First-principles data

When KNpSnCl6 (P-31c, trigonal) is calculated with r²SCAN+U, the mean Bader charge (K) is 0.89 e, the mean Bader charge (Np) is 2.11 e, the mean Bader charge (Sn) is 1.37 e and the mean Bader charge (Cl) is -0.73 e.